Calculated properties

reaction ScCp3(g) + 5/2 SiH2Cl2(g) → ScSi(s) + 3 CpH(g) + 3/2 SiHCl3(g) + 1/2 HCl(g) | CCSD(T) with measured sublimation enthalpies and rev-vdW-DF2's formation energy of the solid | reaction enthalpy at 298 K: 1.98 eV
reaction Cu(hfac)(vtms)(g) + 2 Al(C2H5)3(g) → CuAl2(s) + vtms(g) + 3/5 CHCCHCCF2(g) + 6 C2H4(g) + 2 CO(g) + 1/2 H2(g) + 24/5 HF(g), hfac: hexafluoroacetylacetonate, vtms: vinyltrimethylsilane, SiC5H12 | ωB97M(2) with measured sublimation enthalpies and rev-vdW-DF2's formation energy of the solid (remark: the same calculation in ωB97M-V missed its lab check) | reaction enthalpy at 298 K: 6.31 eV
the reaction MoBr4(g) + 3/2 Si2H6(g) → MoSi2(s) + SiBr4(g) + 9/2 H2(g) | ωB97M(2) with measured sublimation enthalpies and rev-vdW-DF2's formation energy of the solid (remark: the same calculation in ωB97M-V missed its lab check) | reaction enthalpy at 298 K: -4.94 eV
reaction WO2Cl2(g) + 3/2 HCHO(g) → W(s) + 3/2 CO2(g) + 2 HCl(g) + 1/2 H2O(g) | ωB97M-V with measured sublimation enthalpies (remark: this method missed its lab check) | reaction enthalpy at 298 K: -0.82 eV
reaction Co(Me-amd)2(g) + 1/2 (CH3)2NNH2(g) → Co(s) + 9/2 C2H4(g) + 11/6 N2(g) + 4/3 NH3(g), Me-amd: N,N'-dimethylacetamidinate | ωB97M-V with measured sublimation enthalpies (remark: this method missed its lab check) | reaction enthalpy at 298 K: 0.13 eV
TiF4(g) + 6 SiH3Cl(g) → TiSi2(s) + SiF4(g) + 3 SiH2Cl2(g) + 6 H2(g) | CCSD(T) with measured sublimation enthalpies and rev-vdW-DF2's formation energy of the solid | reaction enthalpy at 298 K: -2.92 eV
the reaction CoCp2(g) + 2 SiH3N(CH3)2(g) → CoSi2(s) + 2 CH3NCH2(g) + 5 C2H2(g) + 4 H2(g) | ωB97M-V with measured sublimation enthalpies and rev-vdW-DF2's formation energy of the solid (remark: this method missed its lab check) | reaction enthalpy at 298 K: 9.87 eV
net deposition reaction 5TiF4(g) + 32SiHCl3(g) = Ti5Si3(s) + 9SiCl4(g) + 20SiCl3F(g) + 16H2(g) | ωB97M(2) with measured sublimation enthalpies and rev-vdW-DF2's formation energy of the solid (remark: the same calculation in ωB97M-V missed its lab check) | reaction enthalpy at 298 K: -6.37 eV
reaction Cu(hfac)2(g) + N2H4(g) → Cu(s) + 2 Hhfac(g) + NHNH(g), Hhfac: hexafluoroacetylacetone (enol), hfac: hexafluoroacetylacetonate | ωB97M(2) with measured sublimation enthalpies (remark: the same calculation in ωB97M-V missed its lab check) | reaction enthalpy at 298 K: 0.39 eV
the reaction Ir(hfac)(CO)2(g) + 1/2 N2H4(g) → Ir(s) + 2 CF3CHO(g) + HCN(g) + 2 CO(g), hfac: hexafluoroacetylacetonate | ωB97M(2) with measured sublimation enthalpies (remark: the same calculation in ωB97M-V missed its lab check) | reaction enthalpy at 298 K: 2.68 eV